Task: estimate the r2SCAN result for a neutral Ta vacancy in Ta2Ni9Al [P4/mmm] (48-atom cell).
Answer: DOS near EF (about ±0.4 eV) 0.364 states/eV per atom

Q: What does r2SCAN give for iron replacing copper (Fe_Cu) in Ba2CuZn [P63/mmc, no. 194] (1 out of 8)?
A: The length of lattice vector a is 4.518 Å, the length of lattice vector c is 17.14 Å, the avg. dopant–NN distance (3 neighbors) is 2.592 Å and the per-atom volume change ΔV/V0 is 0.342 %.

Q: What does HSE06 give for a neutral platinum vacancy (V_Pt) in Ca2PtAl3 [P63/mmc, no. 194] (36-atom supercell, referenced to the pure elements) (remark: doubtful: it includes the strain energy of another functional's geometry)?
A: The formation enthalpy is 4.58 eV.

Task: estimate the r2SCAN0 result for Ba4ZnHgAsP3 [P1, no. 1].
Answer: computed energy band gap 1.81 eV

Task: estimate the rMS-RPBEl result for rubidium replacing barium (Rb_Ba) in BaTeSe2 [P4mm, no. 99] (1 out of 8).
Answer: DOS near EF (about ±0.4 eV) 0.264 states/eV per atom

Q: What does PBEsol give for manganese replacing platinum (Mn_Pt) (next to 8 Al, 2 Cu and 1 Pt) in Pt2NiCuAl6 [Cm, no. 8] (1 out of 6)?
A: The DOS near EF (about ±0.4 eV) is 0.306 states/eV per atom.

Task: estimate the HSE12s result for the (100) surface of Co2NiCu [I-4m2] (3.5 Å film) (remark: doubtful: it includes the strain energy of another functional's geometry).
Answer: surface energy 1.60 J m⁻²

Task: estimate the r2SCAN+rVV10 result for the (10-10) surface of HfPdNiAl [P63mc] (10.8 Å film).
Answer: surface energy 2.69 J m⁻²

Q: What does r2SCAN give for InAl2As2Sb [I-4m2, no. 119]?
A: The formation enthalpy is -0.41 eV per atom.

Q: What does r2SCAN give for a sheet of Cu2TeCl6?
A: The electron affinity (EA) is 4.40 eV.

Q: What does PBEsol give for the (010) surface of Ir5Pt [Cmmm] (17.3 Å film)?
A: The surface energy is 3.53 J m⁻².

Q: What does rVV10 give for NbSe2H [R3m, no. 160]?
A: The c44 is 12.29 GPa and the Voigt-Reuss-Hill Poisson ratio ν_VRH is 0.257.

Q: What does rVV10 give for Pt2Te(0001) [P63/mmc, no. 194] (film thickness 13.0 Å)?
A: The workfunction is 5.23 eV.

Q: What does HSE06 give for Mg3La3Cu3As2P4 [Cm]?
A: The computed energy band gap is 1.08 eV.

Task: estimate the PET-MAD-S 1.6 (machine-learned potential) result for molybdenum replacing niobium (Mo_Nb) in NbAsTe [C2/m, no. 12] (1 out of 10).
Answer: substitutional energy 1.45 eV

Task: estimate the LDA result for Bi2CuO4(1 0 0) [I4/mmm, no. 139] (film thickness 5.9 Å).
Answer: computed energy band gap 0.00 eV
Experimentally, bulk Bi2CuO4 (P4/ncc) has a band gap of 1.7 eV.

Q: What does mTASK give for K3Na3As2PH3 [R3]?
A: The harmonic average of the effective mass of holes over crystal directions is 1.314 mₑ.

Task: estimate the r2SCAN+D3(BJ) result for Cd substituting for Ga (next to 1 Ga and 3 S) in InGa3Se3S [R3m] (1 in 12).
Answer: substitutional energy 0.89 eV

Q: What does evGW0@PBEsol give for SrPbTi6O14 [Pm, no. 6]?
A: The E_onset (α = 10 μm⁻¹) is 5.683 eV, the optical reflectance for 589 nm light is 13.41 %, the real refractive index (589 nm) is 2.156, the k at 589 nm is 0.000, the real refractive index (193 nm) is 3.207 and the k at 193 nm is 1.073.

Q: What does PBEsol give for neutral interstitial boron (B_i) in CaFeB [P4/nmm, no. 129] (24-atom supercell)?
A: The DOS near EF (about ±0.4 eV) is 0.773 states/eV per atom, the spin polarisation in the vicinity of the Fermi level is -27.15 %, the total spin magnetic moment of the cell is 6.095 Bohr magnetons and the largest atomic spin magnetic moment is 0.800 Bohr magnetons.

Task: estimate the PBEsol result for Pb substituting for Al (site 1 of 3) in Mg5Al9 [R-3m] (1 in 36).
Answer: DOS near EF (about ±0.4 eV) 0.416 states/eV per atom

Q: What does TM give for chlorine replacing selenium (Cl_Se) (site 1 of 2) in Cu3PSSe3 [Cm, no. 8] (1 out of 12) (remark: doubtful: it includes the strain energy of another functional's geometry)?
A: The substitutional energy is -0.30 eV.

Q: What does PET-OMat-S (machine-learned potential) give for the (010) surface of VW2Si6 [Immm] (7.8 Å film)?
A: The surface energy is 2.25 J m⁻².

Q: What does PBEsol give for a neutral gallium vacancy (V_Ga) (site 1 of 2) in InGa3N2As2 [Cmm2, no. 35] (32-atom supercell, referenced to the pure elements)?
A: The formation enthalpy is 1.14 eV.